Computed values

Task: estimate the r2SCAN meta-GGA result for Cr4HfTa [F-43m].
Answer: nearest neighbours (Cr–Cr) 2.46 Å, nearest neighbours (Hf–Cr) 2.89 Å and nearest neighbours (Ta–Cr) 2.89 Å

Task: estimate the r2SCAN+rVV10 result for Ca3AuSb [P21/m].
Answer: nearest neighbours (Au–Au) 2.79 Å, nearest neighbours (Ca–Au) 2.85 Å and nearest neighbours (Ca–Sb) 3.17 Å

Q: What does r2SCAN meta-GGA give for Na2IrTeO6 [R3]?
A: The nearest neighbours (Te–O) is 1.95 Å, the nearest neighbours (Ir–O) is 2.01 Å and the nearest neighbours (Na–O) is 2.27 Å.

Q: What does r2SCAN meta-GGA give for CuSiSm [P63/mmc]?
A: The nearest neighbours (Cu–Si) is 2.39 Å and the nearest neighbours (Sm–Cu) is 3.10 Å.

Q: What does r2SCAN meta-GGA give for B2InO6Sr [R-3]?
A: The nearest neighbours (B–O) is 1.37 Å, the nearest neighbours (In–O) is 2.16 Å and the nearest neighbours (Sr–O) is 2.53 Å.

Q: What does r2SCAN meta-GGA give for MgSr12Zn6 [Im-3]?
A: The nearest neighbours (Zn–Zn) is 2.51 Å, the nearest neighbours (Sr–Zn) is 3.23 Å and the nearest neighbours (Sr–Mg) is 4.02 Å.

Q: What does r2SCAN meta-GGA give for Sr3AlSi3 [C2/m]?
A: The nearest neighbours (Si–Si) is 2.48 Å, the nearest neighbours (Al–Si) is 2.52 Å, the nearest neighbours (Sr–Si) is 3.01 Å and the nearest neighbours (Sr–Al) is 3.29 Å.

Task: estimate the r2SCAN meta-GGA result for KPuGeO5 [C2/c].
Answer: nearest neighbours (Ge–O) 1.76 Å, nearest neighbours (Pu–O) 2.06 Å and nearest neighbours (K–O) 2.58 Å

Q: What does r2SCAN meta-GGA give for Ga4IrRhY2 [Amm2]?
A: The nearest neighbours (Ga–Ga) is 2.59 Å, the nearest neighbours (Rh–Ga) is 2.59 Å, the nearest neighbours (Ir–Ga) is 2.60 Å, the nearest neighbours (Y–Rh) is 2.87 Å and the nearest neighbours (Y–Ir) is 2.89 Å.

Task: estimate the r2SCAN meta-GGA result for Bi2MgNi2Zr [I-42d].
Answer: nearest neighbours (Zr–Ni) 2.64 Å, nearest neighbours (Ni–Bi) 2.68 Å and nearest neighbours (Mg–Ni) 2.75 Å

Q: What does r2SCAN+rVV10 give for Rb2SrPuBr8 [P2/m]?
A: The nearest neighbours (Pu–Br) is 2.74 Å, the nearest neighbours (Sr–Br) is 2.93 Å and the nearest neighbours (Rb–Br) is 3.28 Å.

Task: estimate the r2SCAN meta-GGA result for Ca3Ag2In [P4/mmm].
Answer: nearest neighbours (Ca–Ag) 3.19 Å and nearest neighbours (Ca–In) 3.33 Å

Task: estimate the r2SCAN meta-GGA result for MoV5W2 [I4/mmm].
Answer: nearest neighbours (V–Mo) 2.63 Å, nearest neighbours (V–V) 2.63 Å and nearest neighbours (V–W) 2.63 Å

Task: estimate the r2SCAN+U result for RbUCl4 [C2/c].
Answer: nearest neighbours (U–Cl) 2.87 Å and nearest neighbours (Rb–Cl) 3.36 Å

Task: estimate the r2SCAN+rVV10 result for Cl4InNaPb [P21/m].
Answer: nearest neighbours (Na–Cl) 2.59 Å, nearest neighbours (In–Cl) 2.80 Å and nearest neighbours (Pb–Cl) 2.86 Å

Q: What does r2SCAN meta-GGA give for Cu3Ga4InSr2 [P-4m2]?
A: The nearest neighbours (Cu–Ga) is 2.48 Å, the nearest neighbours (In–Ga) is 2.68 Å and the nearest neighbours (Sr–Ga) is 3.27 Å.

Task: estimate the r2SCAN meta-GGA result for In2PdPr [I4mm].
Answer: nearest neighbours (Pd–In) 2.78 Å and nearest neighbours (Pr–Pd) 3.11 Å

Task: estimate the r2SCAN meta-GGA result for NiRhCu6 [Amm2].
Answer: nearest neighbours (Cu–Cu) 2.52 Å, nearest neighbours (Ni–Rh) 2.52 Å and nearest neighbours (Rh–Cu) 2.52 Å

Task: estimate the r2SCAN+rVV10 result for C13H10CuN2O6 [P-1].
Answer: nearest neighbours (H–O) 0.98 Å, nearest neighbours (H–C) 1.08 Å, nearest neighbours (C–O) 1.23 Å, nearest neighbours (N–C) 1.33 Å and nearest neighbours (Cu–O) 1.94 Å

Task: estimate the r2SCAN meta-GGA result for O5PPt [C2/c].
Answer: nearest neighbours (P–O) 1.53 Å and nearest neighbours (Pt–O) 1.92 Å

Q: What does r2SCAN meta-GGA give for Al3Hf2N3Ti4 [C2/c]?
A: The nearest neighbours (Ti–N) is 2.07 Å, the nearest neighbours (Hf–N) is 2.25 Å and the nearest neighbours (Al–Al) is 2.72 Å.

Task: estimate the r2SCAN meta-GGA result for BaCaHfZrO6 [F-43m].
Answer: nearest neighbours (Hf–O) 2.07 Å, nearest neighbours (Zr–O) 2.08 Å, nearest neighbours (Ba–O) 2.93 Å and nearest neighbours (Ca–O) 2.93 Å

Task: estimate the r2SCAN meta-GGA result for RbMnRu2O8 [P-1].
Answer: nearest neighbours (Ru–O) 1.72 Å, nearest neighbours (Mn–O) 1.88 Å and nearest neighbours (Rb–O) 2.92 Å

Q: What does r2SCAN+rVV10 give for Cl2CuSe6 [P-1]?
A: The nearest neighbours (Cu–Cl) is 2.25 Å and the nearest neighbours (Se–Se) is 2.34 Å.

Task: estimate the r2SCAN+rVV10 result for C14H26CuO20S2 [P-1].
Answer: nearest neighbours (H–O) 0.98 Å, nearest neighbours (H–C) 1.08 Å, nearest neighbours (C–O) 1.23 Å, nearest neighbours (C–C) 1.38 Å, nearest neighbours (O–S) 1.47 Å and nearest neighbours (Cu–O) 1.96 Å

Q: What does r2SCAN meta-GGA give for Cu4Zn4Ga [I4/mmm]?
A: The nearest neighbours (Cu–Cu) is 2.57 Å, the nearest neighbours (Zn–Zn) is 2.58 Å and the nearest neighbours (Cu–Ga) is 2.63 Å.

Task: estimate the r2SCAN+rVV10 result for C14H12BClN2O2 [C2/m].
Answer: nearest neighbours (H–O) 0.99 Å, nearest neighbours (C–H) 1.08 Å, nearest neighbours (C–N) 1.32 Å, nearest neighbours (B–O) 1.36 Å, nearest neighbours (C–C) 1.37 Å and nearest neighbours (C–Cl) 1.74 Å

Task: estimate the r2SCAN meta-GGA result for Cs3F7Ge [P4/mbm].
Answer: nearest neighbours (Ge–F) 1.80 Å and nearest neighbours (Cs–F) 3.00 Å

Q: What does r2SCAN meta-GGA give for Ge4Ho4Li [Pnma]?
A: The nearest neighbours (Ge–Ge) is 2.52 Å, the nearest neighbours (Li–Ge) is 2.67 Å and the nearest neighbours (Ho–Ge) is 2.83 Å.

Task: estimate the r2SCAN meta-GGA result for CrIr2Pd [R-3m].
Answer: nearest neighbours (Cr–Ir) 2.59 Å and nearest neighbours (Pd–Pd) 2.72 Å

Q: What does r2SCAN meta-GGA give for F11In2Zr [Ibam]?
A: The nearest neighbours (F–F) is 2.04 Å, the nearest neighbours (In–F) is 2.08 Å and the nearest neighbours (Zr–F) is 2.10 Å.

Task: estimate the r2SCAN meta-GGA result for RuW3 [Pm-3n].
Answer: nearest neighbours (W–W) 2.49 Å and nearest neighbours (W–Ru) 2.78 Å